Calculated properties

alpha-quartz SiO2 (space group P3221), Sn on Si's site next to a vacancy of Si, in its lowest form at each charge by HSE06 (remark: depends on the cell's size; not checked against measurements) -> formation energy sensitivity to equibiaxial tensile strain in the (001) plane for the defect with charge 0, ∂E_form/∂ε -64 meV/%, strain derivative of the defect formation energy for uniaxial stress along [100] (tensile strain positive), charge state 0, minimum over defect orientations -76 meV/%, rate of change of the formation energy with uniaxial-stress tensile strain along [100], q = 0, highest value over orientations 13 meV/%